{"formula": "H interstitial in amorphous In-Ge-O (In:Ge = 5:1)", "case": "mean over sites", "xc": "HSE06 (relaxed in HSE06)", "remark": "a learned potential made the glass; not checked against measurements; the RPA puts such levels lower in energy; some of its traps are shallow in r2SCAN, and may ionise in a larger cell", "(1−/1+) thermodynamic transition level below the conduction band edge [eV]": -0.91, "thermodynamic transition level ε(+1/-1) measured downwards from the CBM, after any downhill hop in each charge state [eV]": -0.92}
{"formula": "amorphous In-Zn-O with In:Zn = 1:2", "case": "O atom (bonded to 2 In and 2 Zn; to 3 In and 2 Zn without the defect; 3.37 Å from the defect) at an O vacancy with two H 4.3 Å away (charge 0; as two H on metals; the missing O was bonded to 4 In; the metals nearest to the vacant site are In at 2.2 Å, In at 2.7 Å, In at 2.7 Å, In at 2.9 Å and Zn at 3.0 Å)", "xc": "LAK on r²SCAN geometries", "remark": "such values missed their lab check; a learned potential made the glass; includes a lasting rearrangement of the glass", "¹⁷O NMR quadrupolar coupling parameter C_Q [MHz]": -1.21}
{"formula": "Ga dangling bond with two Sb and one O back-bond near the Al2O3/Ga-terminated GaSb(001) interface", "case": "0.0 Å into the GaSb from interface 1, the upper cation-terminated (001) face of GaSb against Al2O3", "xc": "r²SCAN", "remark": "one site in one model; the same calculation in HSE06 failed its lab check on Si and SiC", "U_eff = E(q+1) + E(q−1) − 2E(q) at q = 0 [eV]": -0.01}
{"formula": "a free-standing (112) film of 8 cation layers cut from tetragonal (P42/nmc) HfO2", "case": "indexed on a 3.6 × 3.6 × 5.2 Å cell, with 3 HCl taken up on each face per 36 Å² cell", "xc": "r²SCAN+rVV10", "remark": "not checked against measurements; it may have no barrier to the lower form; sensitive to the arrangement of H; only metastable; the k-mesh can miss a band edge", "surface ionization potential on the side where the vacuum level lies higher [eV]": 8.09, "ionization energy of the surface with the lower vacuum level [eV]": 7.93, "depth of the conduction band minimum below the higher of the two surface vacuum levels [eV]": 4.02, "EA (lower-vacuum-level face) [eV]": 3.86}
{"formula": "a shorted capacitor of polar (Pca21) Hf0.5Zr0.5O2 (111) between Pt(111) electrodes", "case": "6 cation planes thick, ordered alloy, fcc Pt strained to fit the film, abrupt single-domain model, polarization counted from cubic fluorite, with Ta in place of all the outermost cations and 1/2 O added for each outermost cation at its top interface, polarized toward the top interface", "xc": "r²SCAN+rVV10", "remark": "not checked against measurements", "bulk ⟨Δz⟩ (mean out-of-plane polar cation–anion offset) [Å]": 0.17}
{"formula": "α-cristobalite SiO2(101) with a single-silanol density of 4.9 nm⁻²", "case": "band of the rock of CH3 bonded to C (mixed with the rock of CH2 bonded to C and O; the highest in wavenumber of 3 such; 3 modes per cell) at the reacting site after the step O-H* + Hf(OEt)4 → O-Hf(OEt)3* + EtOH, 1.6 nm² cell", "xc": "r²SCAN+rVV10", "remark": "the product may have lower forms", "weight of the assigned motion in the band [%]": 38}
{"formula": "baddeleyite (ZrO2)", "case": "Pd_Zr, net spin 2 μB at charge +2 and 1 μB at charge +1, in a metastable form at charge +1", "xc": "r²SCAN", "remark": "the same atoms are lower as another defect; one charge would lose its carrier to a band", "ΔQ (+2/+1) [amu^½ Å]": 1.95, "maximum atomic displacement between charge states +2 and +1 [Å]": 0.13}
{"formula": "near-interfacial O vacancy in the HfO2/InP(001) heterostructure (In-terminated substrate)", "case": "0.3 Å into the amorphous HfO2 from interface 1, the upper cation-terminated (001) face of InP against HfO2, at a site bonded to 1 Hf + 2 In, Fermi level at the VBM of InP, against O2 molecules", "xc": "HSE06", "remark": "one site in one model; includes a wider rearrangement of the stack; not checked against measurements", "formation energy, charge state +1 [eV]": 1.12, "formation energy, charge state 0 [eV]": 1.97}
{"formula": "clean platinum (111) surface", "case": "ordered monolayer of C6H6O (R-OH → RO* + ½ H2, R = phenyl), 3.75 molecules per nm², 1 per cell", "xc": "rev-vdW-DF2", "remark": "this kind of calculation missed its lab check", "film thickness from the topmost atom of the uncoated substrate to the topmost atom of the monolayer, ignoring hydrogen [Å]": 4.5}
{"formula": "uncovered GaAs (110) crystal face", "case": "etch step *AsH + HCl(g) → Cl (on 1 Ga) + *AsH-H (HCl splitting its H-Cl bond; once the site has reacted with 1 HCl), 1.35 nm² cell", "xc": "r²SCAN+rVV10", "vibrational zero-point correction to ΔE‡ with respect to the pre-reaction adsorption complex [eV]": -0.07, "zero-point energy correction to the TS energy with respect to the isolated reactants [eV]": -0.05, "zero-point energy correction to the adsorption energy prior to reaction [eV]": 0.02, "ZPE(product) − ZPE(separated reactants) [eV]": 0.04}
{"formula": "AlH(acac) adsorbed on Al/Cu-terminated θ-CuAl2(101)", "case": "acac: acetylacetonate", "xc": "RPBE//rev-vdW-DF2", "remark": "the same calculation in rev-vdW-DF2 missed its lab check", "formation energy referenced to solid Al and gas-phase CH4, H2O and H2 [eV]": 5.08}
{"formula": "Al(CH3)3 adsorbate on the Al termination of Al3Ti(110) with an existing CH3 adlayer (8.6 CH3 nm⁻²)", "case": "1.4 nm² cell", "xc": "optB88-vdW//rev-vdW-DF2", "remark": "the same calculation in rev-vdW-DF2 missed its lab check on clean surfaces; the surface itself rearranges; the layer rearranges into a lower form than its reference; an adsorbed state may be short-lived; it may split as it lands; the layer has a lower arrangement that the search missed; the layer is metastable", "adsorption energy ΔE_ads (exothermic negative) [eV]": -0.60}
{"formula": "CH3CH2OH(ads) → CH2CH2OH(ads) + H(ads) on Mo(110) at a C6H6 precoverage of 1.7 nm⁻²", "case": "1.75 nm² cell", "xc": "harmonic transition-state theory on RPBE//rev-vdW-DF2", "lg(k_rev/s⁻¹) at 300 °C, site-normalised, unit coverages": 4.1}
{"formula": "product complex of the gas-phase abstraction Cu(P(CH3)3)(acac) + O → Cu(P(CH2)(CH3)2)(acac) + OH", "case": "triplet; acac: acetylacetonate", "xc": "ωB97X-D3(BJ)", "r_C–H (bond cleaved in the reaction) [Å]": 4.08, "Mayer bond order (MBO) of the C–H bond cleaved during the reaction": 0.00, "O–H distance (bond formed in the reaction) [Å]": 0.96, "O-H MBO (bond formed on reaction)": 0.96}
{"formula": "a-InGaZnO4 model prepared by cooling at 3 K/ps", "case": "In atom (bonded to 4 O and 1 H; to 5 O without the defect; 2.02 Å from the defect) at an O vacancy holding two H (charge +2; as one H on metal and a hydroxyl; the missing O was bonded to 2 In and 2 Zn; nearest metals In at 2.1 Å, In at 2.1 Å, Zn at 2.2 Å, Zn at 2.5 Å and Ga at 3.4 Å)", "xc": "HSE06 on r²SCAN geometries", "remark": "such values missed their lab check, which had only other elements; a learned potential made the glass", "indium-115 quadrupolar coupling C_Q [MHz]": -280}
{"formula": "Mg", "sg": "P63/mmc, #194", "case": "(10-10) cleavage, cut between atomic planes 1.83 Å apart", "xc": "r²SCAN", "remark": "not checked against measurements", "ideal work of separation to form two surfaces relaxed with (1×1) periodicity [J/m^2]": 1.419, "unrelaxed cleavage energy (total for both faces) [J/m^2]": 1.441, "σ_max of the rigid traction–separation curve [GPa]": 8.22, "critical opening δ_c at peak cohesive stress [Å]": 0.7, "rigid W_sep per broken bond [eV]": 0.24}
{"formula": "cleavage of CoH(PF3)4* into Co(PF3)4* + H* on a CoSi2(111) slab terminated by Si and pre-covered by 4.0 CH3 per nm²", "case": "1.49 nm² cell", "xc": "rev-vdW-DF2", "remark": "the saddle has no imaginary mode on a rigid slab", "cobalt-hydrogen distance in the activated complex (bond being broken) [Å]": 2.31, "net charge on the adsorbate at the saddle point (Bader partitioning) [e]": -1.02, "ZPE correction to E_a,fwd [eV]": -0.10}
{"formula": "(Gd + F)-doped rutile TiO2 (16-f.u. cell, 1 Ti replaced with Gd, 1 O replaced with F)", "case": "lowest arrangement found, stress-free, space group Cm, the ideal rutile cell's axes a ≤ b", "xc": "PBEsol", "remark": "the same calculation in r2SCAN+rVV10 missed its lab check; the rutile cell can't hold a distortion that may lower it; the cell is polar, so this may be a frozen ferroelectric's response; undoped rutile TiO2 comes out much too soft", "polar soft-mode frequency ω_SM along a [cm^-1]": 53, "soft phonon frequency for polarization along b [cm^-1]": 53, "soft-mode frequency along the c axis [cm^-1]": 61, "soft-mode fraction of the ionic dielectric constant along a": 0.18, "fractional soft-mode contribution to ε_ion along b": 0.15, "soft-mode share of the c-axis lattice permittivity": 0.42}
{"formula": "amorphous oxide with a metal composition of In:Ga:Zn = 1:1:2", "case": "O atom (bonded to 2 In and 2 Zn; 3.10 Å from the defect) at an O vacancy holding two H (charge +2; as one H on metal and a hydroxyl; the missing O was bonded to 2 In and 2 Zn; nearest metals Zn at 1.9 Å, In at 2.2 Å, In at 2.5 Å, Zn at 2.6 Å and Ga at 3.3 Å)", "xc": "HSE06 on r²SCAN geometries", "remark": "such values missed their lab check; a learned potential made the glass", "¹⁷O NMR quadrupolar coupling parameter C_Q [MHz]": 2.35}
{"formula": "reaction of H3PO4 with In(OH)2(H2O)–OIn(OH)2(H2O) (model compound for In2O3) that cleaves the In–O linkage in aqueous solution", "case": "3 further explicit waters, etchant at 1 mol/L, a path on which the metal first binds the new group", "xc": "r²SCAN-D4/SMD//B3LYP-D4", "remark": "this method missed its lab check; the metal has fewer neighbors than in many solids, so may react far more easily than its film; the metal may hold too few waters; ωB97M-V's barriers on metals are below measured ones; forms with a further bridge, which can be much lower, were left out", "activation free energy at 25 °C (largest rise from the reactants or any earlier minimum) [kJ/mol]": 44.3, "log10 of the Eyring rate constant per bond (s⁻¹) at 25 °C and 1 M etchant": 5.0}
{"formula": "SiH3SiH2 on Si-precovered Rh(211) (3.7 Si/nm²)", "case": "1.07 nm² cell", "xc": "rev-vdW-DF2", "remark": "a bond is so stretched that an adsorbate may be little more than its pieces; a pose with a barely broken bond is lower; an adsorbed state may be short-lived", "total net Bader charge summed over the adsorbate atoms [e]": 0.64, "ΔΦ_ads [eV]": -0.36, "top harmonic vibrational frequency of the adsorbed species [cm^-1]": 2170}
{"formula": "the reaction AlH3(N(CH3)3)* → AlH3* + N(CH3)3* on Al/Ni-terminated NiAl(110) precovered with 3.2 PF3 per nm²", "case": "0.94 nm² cell", "xc": "RPBE//rev-vdW-DF2", "remark": "no saddle was found on the path", "barrier along the proposed path, relative to the adsorbed reactant [eV]": 0.48, "E_max of the proposed path vs. gas-phase reactant [eV]": -0.21}
{"formula": "amorphous form of Ga2O3", "case": "O atom (bonded to 3 Ga; 2.74 Å from the defect) at interstitial H (charge -1; as a hydroxyl; nearest metals Ga at 2.4 Å, Ga at 2.6 Å, Ga at 3.0 Å, Ga at 3.4 Å and Ga at 3.4 Å)", "xc": "LAK on r²SCAN geometries", "remark": "such values missed their lab check; a learned potential made the glass; metals trap two of the electrons; includes a lasting rearrangement of the glass", "¹⁷O NMR quadrupolar coupling parameter C_Q [MHz]": 5.29}
{"formula": "amorphous Ga-Zn-O with Ga:Zn = 1:5", "case": "Zn atom (bonded to 4 O; 2.77 Å from the defect) at an O vacancy (charge +2; the missing O was bonded to 1 Ga and 2 Zn; nearest metals Ga at 2.4 Å, Zn at 2.7 Å, Zn at 2.7 Å, Zn at 2.7 Å and Zn at 2.8 Å)", "xc": "r²SCAN", "remark": "such values missed their lab check; a learned potential made the glass; the sign means little, as η is near 1", "⁶⁷Zn NMR quadrupolar coupling parameter C_Q [MHz]": 29.1, "electric field gradient asymmetry parameter": 0.98}
{"formula": "RhSi", "sg": "Pnma, #62", "case": "suspended 0.94 nm diameter [100]-oriented nanowire, 28 atoms per repeat, as Rh14Si14, 300 K, current along the wire", "xc": "RPBE on rescaled r²SCAN geometries", "remark": "not checked against measurements; partly reconstructed from the ideal cut", "ballistic Landauer conductance [G₀]": 2.24, "ballistic conductance normalised to cross-sectional area [×10¹⁵ S/m²]": 0.246, "ballistic conductance per unit area relative to bulk": 2.12, "conductivity relative to bulk at the same constant relaxation time": 2.61}
{"formula": "SiO2-covered Si(111) (model #2)", "case": "Si atom (bonded to 3 O at 1.61 to 1.63 Å and 1 Si at 2.34 Å; 4.0 Å from the defect's centre; 0.6 Å into the amorphous SiO2 from the interface) at a Si dangling bond (backed by three O) (charge 0; spin moment 1 μB; 1.2 Å into the amorphous SiO2 from the interface) in a stack", "xc": "PBEsol ΔSCF on HSE06 geometries", "remark": "atoms' shifts narrowly missed their lab check; one small model of the interface; the frozen core made Si's shifts 12% too large in test molecules; includes this model's interface dipole", "ΔE_init(Si 2p) relative to the mean binding energy inside the defect-free Si [eV]": 1.10, "final-state shift ΔE_FS(Si 2p) from the mean line inside defect-free Si [eV]": 1.25}
{"formula": "(010)-oriented NiSi (Pnma axes, b shortest) with 10.6 nitrogen atoms per square nanometer adsorbed on its previously bare surface", "case": "1.13 nm² cell", "xc": "r²SCAN+rVV10", "remark": "a rebuilt layer, which a real surface needn't reach; the starting surface has a lower form", "φ [eV]": 4.67, "ΔΦ relative to the unmodified surface [eV]": -0.11}
{"formula": "S added to a threefold-coordinated C atom (bonded to three Si) near the interface of SiO2 with the polar surfaces of 4H-SiC", "case": "0.9 Å into the 4H-SiC from interface 2, the C face, (000-1), of 4H-SiC against SiO2", "xc": "r²SCAN", "remark": "one site in one model; the site was built around H, so may be tight; a lower structure may be missing; not checked against measurements", "sulfur binding energy (positive when bound, relative to the free atom) for a charge-conserving reaction at q = -1 [eV]": 2.25, "binding energy with respect to free atomic sulfur for a Fermi level at the 4H-SiC conduction-band edge (positive means favourable) [eV]": 2.25}
{"formula": "Zn4SeS3", "sg": "P-43m", "case": "Ga on Zn's site, an ordered alloy, with the pure elements as reservoirs", "xc": "r²SCAN with HSE06 band edges", "remark": "not checked against measurements", "defect formation energy at mid-gap [eV]": 0.43, "stable charge state q at midgap E_F [e]": 1}
{"formula": "hydroxylated α-Al2O3(0001), with 15.3 bridging OH per nm²", "case": "ordered monolayer of the silanetriol C6H3F5O3Si (O-H* + R-Si(OH)3 → O-Si(OH)2R* + H2O, R = pentafluorophenyl), 2.56 molecules per nm², 1 per cell", "xc": "r²SCAN+rVV10 on rev-vdW-DF2 geometries", "remark": "this kind of calculation missed its lab check; such changes were mostly too negative; the silanes aren't cross-linked", "work function shift relative to the uncoated surface, from the vacuum potential step in the absence of band bending [eV]": 2.16}
{"formula": "amorphous In-Ga-O with In:Ga = 1:2", "case": "O atom (bonded to 1 In and 2 Ga; 3.83 Å from the defect) at an O vacancy (charge 0; the missing O was bonded to 3 Ga; nearest metals Ga at 1.4 Å, Ga at 1.6 Å, Ga at 2.3 Å, In at 3.2 Å and In at 3.7 Å)", "xc": "r²SCAN", "remark": "such values missed their lab check; a learned potential made the glass; includes a lasting rearrangement of the glass", "¹⁷O NMR quadrupolar coupling parameter C_Q [MHz]": 5.25, "electric field gradient asymmetry parameter": 0.21}
{"formula": "c-BN", "case": "palladium diffusing interstitially, path: the lowest for long-range travel, charge 0", "xc": "r²SCAN", "remark": "not checked against measurements", "lowest principal value of the migration dipole tensor, P_saddle − ⟨P_ground⟩ with the ground state averaged over its orientations (positive when it dilates the lattice) [eV]": -7.6, "middle principal value of the elastic dipole difference between the transition state and the orientational average of the ground state, positive for expansion [eV]": -1.6, "largest eigenvalue of ΔP_ij = P_ij(saddle) − ⟨P_ij(ground state)⟩ averaged over orientations (positive for lattice expansion) [eV]": 4.1}